Q: What does r2SCAN give for Ti2RuGa2 (P4/mbm)?
A: The elastic constant (C11) is 282 GPa, the elastic constant (C12) is 137 GPa, the elastic constant (C13) is 108 GPa, the elastic constant (C33) is 210 GPa, the elastic constant (C44) is 132 GPa and the elastic constant (C66) is 114 GPa.

Q: What does r2SCAN give for Na5NbO5 (C2/c)?
A: The elastic constant (C46) is 8.0 GPa.

Task: estimate the r2SCAN result for YNi5B2 (Immm).
Answer: elastic constant (C44) 62.6 GPa, elastic constant (C55) 158 GPa and elastic constant (C66) 113 GPa

Q: What does r2SCAN+rVV10 give for Rb2AgVS4 (Fddd)?
A: The elastic constant (C44) is 4.7 GPa, the elastic constant (C55) is 6.1 GPa and the elastic constant (C66) is 13.6 GPa.

Q: What does r2SCAN give for CaMg3O4 (Pmmm)?
A: The elastic constant (C11) is 308 GPa, the elastic constant (C12) is 78.9 GPa, the elastic constant (C13) is 59.5 GPa, the elastic constant (C22) is 271 GPa, the elastic constant (C23) is 85.2 GPa and the elastic constant (C33) is 313 GPa.

Q: What does r2SCAN give for MnIr2Al3 (P4/mmm)?
A: The elastic constant (C11) is 357 GPa, the elastic constant (C12) is 85.0 GPa, the elastic constant (C13) is 123 GPa, the elastic constant (C33) is 193 GPa, the elastic constant (C44) is 136 GPa and the elastic constant (C66) is 120 GPa.

Task: estimate the r2SCAN result for LaY2TaO7 (Cmcm).
Answer: elastic constant (C44) 99.9 GPa, elastic constant (C55) 90.5 GPa and elastic constant (C66) 90.3 GPa

Q: What does r2SCAN give for Y5Zr (Cm)?
A: The elastic constant (C11) is 82.3 GPa, the elastic constant (C12) is 23.5 GPa, the elastic constant (C13) is 27.3 GPa, the elastic constant (C22) is 92.0 GPa, the elastic constant (C23) is 27.9 GPa and the elastic constant (C33) is 85.8 GPa.

Q: What does r2SCAN give for ZrNb3O6 (R-3)?
A: The elastic constant (C15) is -15.8 GPa.

Q: What does r2SCAN+U give for Mn3Fe2Sb(PO4)6 (P1)?
A: The elastic constant (C11) is 232 GPa, the elastic constant (C12) is 102 GPa, the elastic constant (C13) is 101 GPa, the elastic constant (C22) is 222 GPa, the elastic constant (C23) is 108 GPa and the elastic constant (C33) is 130 GPa.

Q: What does r2SCAN+rVV10 give for UOCl4 (I4/m)?
A: The elastic constant (C11) is 14.6 GPa, the elastic constant (C12) is 9.6 GPa, the elastic constant (C13) is 7.9 GPa, the elastic constant (C33) is 201 GPa, the elastic constant (C44) is 9.9 GPa and the elastic constant (C66) is 9.8 GPa.

Q: What does r2SCAN+rVV10 give for C14H12Cl6Si2 (P-1)?
A: The elastic constant (C11) is 17.6 GPa, the elastic constant (C12) is 7.3 GPa, the elastic constant (C13) is 5.0 GPa, the elastic constant (C22) is 22.4 GPa, the elastic constant (C23) is 7.5 GPa and the elastic constant (C33) is 16.9 GPa.

Q: What does r2SCAN+U give for Ca5Co3Si4O16 (P-1)?
A: The elastic constant (C45) is -0.4 GPa, the elastic constant (C46) is -2.6 GPa and the elastic constant (C56) is -1.1 GPa.

Task: estimate the r2SCAN result for PbCu2O2 (C2/c).
Answer: elastic constant (C11) 98.1 GPa, elastic constant (C12) 52.8 GPa, elastic constant (C13) 58.1 GPa, elastic constant (C22) 69.7 GPa, elastic constant (C23) 44.1 GPa and elastic constant (C33) 97.3 GPa

Q: What does r2SCAN give for HoCd3 (Cmcm)?
A: The elastic constant (C44) is 29.9 GPa, the elastic constant (C55) is 45.3 GPa and the elastic constant (C66) is 26.2 GPa.

Task: estimate the r2SCAN result for Ti2Co2Pt (P4/mbm).
Answer: elastic constant (C11) 304 GPa, elastic constant (C12) 154 GPa, elastic constant (C13) 132 GPa, elastic constant (C33) 270 GPa, elastic constant (C44) 81.2 GPa and elastic constant (C66) 96.4 GPa

Q: What does r2SCAN+rVV10 give for C10H18N8O14U (P-1)?
A: The elastic constant (C11) is 24.9 GPa, the elastic constant (C12) is 11.4 GPa, the elastic constant (C13) is 10.5 GPa, the elastic constant (C22) is 16.9 GPa, the elastic constant (C23) is 12.1 GPa and the elastic constant (C33) is 23.0 GPa.

Q: What does r2SCAN give for Ti6Ni7Zn16 (Fm-3m)?
A: The elastic constant (C11) is 176 GPa, the elastic constant (C12) is 117 GPa and the elastic constant (C44) is 79.8 GPa.

Task: estimate the r2SCAN result for AgAlSiO4 (I-4).
Answer: elastic constant (C16) 0.5 GPa

Q: What does r2SCAN+rVV10 give for Hf2ZrSe6 (C2/m)?
A: The elastic constant (C44) is 28.2 GPa, the elastic constant (C55) is 33.0 GPa, the elastic constant (C66) is 23.7 GPa, the elastic constant (C15) is 16.1 GPa, the elastic constant (C25) is 8.0 GPa and the elastic constant (C35) is 26.2 GPa.

Task: estimate the r2SCAN result for Y2IrPt3Ga4 (P-4m2).
Answer: elastic constant (C11) 168 GPa, elastic constant (C12) 142 GPa, elastic constant (C13) 129 GPa, elastic constant (C33) 186 GPa, elastic constant (C44) 40.6 GPa and elastic constant (C66) 55.2 GPa

Q: What does r2SCAN give for Ca2AlRhO5 (Cmc21)?
A: The elastic constant (C44) is 62.7 GPa, the elastic constant (C55) is 51.4 GPa and the elastic constant (C66) is 70.2 GPa.

Task: estimate the r2SCAN result for Sr2In2O5 (C2/m).
Answer: elastic constant (C46) 11.8 GPa

Task: estimate the r2SCAN result for YScFe2Ge2C (Cm).
Answer: elastic constant (C11) 228 GPa, elastic constant (C12) 78.2 GPa, elastic constant (C13) 45.3 GPa, elastic constant (C22) 178 GPa, elastic constant (C23) 96.3 GPa and elastic constant (C33) 187 GPa